First-principles data

We ran DFT (r2SCAN) on YAlH6 in R-3m and found that its shear modulus is 56 GPa and its Young's modulus is 135 GPa.

We ran r²SCAN+U on Pt2TiO6 in C2/m and found that its shear modulus is 61 GPa and its Young's modulus is 164 GPa.

We ran r²SCAN+rVV10 on Be4Si3S10 in C222 and found that its shear modulus is 47 GPa and its Young's modulus is 113 GPa.

When K3NiO4 in Fmm2 is calculated with r²SCAN+U, the shear modulus is 18 GPa and the Young's modulus is 45 GPa.